Simulation summary

[ωB97X-D3(BJ)] the reactant complex of the gas-phase ligand exchange MoF5 + BCl3 → MoClF4 + BCl2F, doublet: distance between the B and F atoms that become bonded in the reaction = 3.41 Å, B–F Mayer BO (bond made in the reaction) = 0.00